{"compound": "CuRu2Mo", "space_group": "P4/mmm", "method": "DFT-r2SCAN", "DOS within ~0.2 eV of EF [states/eV per atom]": 0.590, "Fermi-surface average of vF [10⁵ m/s]": 3.714, "Drude plasma energy ħω_p averaged over directions [eV]": 4.388, "ħω_p,ab [eV]": 4.860, "c-axis Drude plasma frequency [eV]": 3.247, "directionally averaged resistivity–mean free path product [10⁻¹⁶ Ω m²]": 12.11}
{"compound": "Be2Rb2BrCl5", "space_group": "Cm", "method": "DFT-r2SCAN", "effective mass of electrons [m_e]": 0.45}
{"compound": "Sn3HfSSe7", "space_group": "P3m1", "system": "+1.2% biaxial strain in the (0001) plane", "method": "HSE06+D3(BJ)", "calculated smallest direct gap [eV]": 1.663, "total energy per atom referenced to zero strain [meV/atom]": 3.089, "mean biaxial stress (tension positive) [GPa]": 1.681}
{"compound": "SnLiKS2", "space_group": "C2/m", "method": "optB88-vdW", "lowest ω_opt(Γ) (< 0 if imaginary) [1/cm]": 37.53}
{"compound": "Ti2NbIn", "space_group": "Cmmm", "method": "DFT-HSE06", "calculated band gap [eV]": 0.00}
{"compound": "Al4BNP4", "space_group": "R3m", "method": "mBEEF", "E_form [eV atom⁻¹]": -0.56}
{"compound": "Ti2NbAl9", "space_group": "Fmmm", "method": "DFT-HSE06", "average volume per atom [A^3/atom]": 15.7}
{"compound": "InAg5", "space_group": "P4/mmm", "method": "PET-OMAD-S (machine-learned potential)", "lowest ω_opt(Γ) (< 0 if imaginary) [1/cm]": 67.27}
{"compound": "Zn2Pb2S3Te", "space_group": "Pm", "method": "r2SCAN+rVV10", "average volume per atom [A^3/atom]": 26.0}
{"compound": "CuNiPtHf", "space_group": "Pmmm", "method": "HSE03", "DOS within ~0.2 eV of EF [states/eV per atom]": 0.541, "Fermi-surface average of vF [10⁵ m/s]": 4.013}
{"compound": "PbRb2Sb2", "space_group": "Ibam", "system": "on the lattice of Cs2PbSb2", "method": "DFT-r2SCAN", "calculated smallest direct gap [eV]": 0.472}
{"compound": "BaMoF6", "space_group": "R-3m", "method": "TASK", "magnetic moment per atom [μB per atom]": 0.25}